First-principles data

Task: estimate the r²SCAN result for Th2Cu7Ga3 (P2/m).
Answer: shear modulus 59 GPa and Young's modulus 154 GPa

Task: estimate the r²SCAN result for UHf4C5(10-17) (R-3m).
Answer: work function 3.49 eV

Q: What does GGA-PBEsol give for Ni2GaS3 (Cc)?
A: The bulk modulus is 104 GPa.

Q: What does PBEsol+U+V give for Magnéli phase V5O9 (element: V)?
A: The mean U by linear response is 6.58 eV, the mean V to the ligands by linear response is 1.30 eV and the d share of the valence-band top by PBEsol+U+V is 55 %.

Q: What does HSE give for MgZn2S3 (Cmc21)?
A: The net moment is 0.00 μB per atom.

Task: estimate the r2SCAN+rVV10 result for Cu2GeTe2S (Cc) (temperature: 300, grain: 20).
Answer: share of the heat-carrying phonons' scattering that is by four-phonon collisions at 300 K by the Boltzmann equation in r2SCAN 10.9 % and free path beyond which half of the heat is carried at 300 K by the Boltzmann equation in r2SCAN 61.8 nm

Q: What does HSE give for dithorium oxide phosphate (Th2O(PO4)2) (Cmce)?
A: The calculated least direct gap is 6.95 eV.

Task: estimate the r²SCAN result for Ni4Ir (I4/m).
Answer: density 12.43 g/cm³, energy above competing phases 13 meV/atom, cohesive energy 5.14 eV/atom and states at Fermi level 1.25 per eV per atom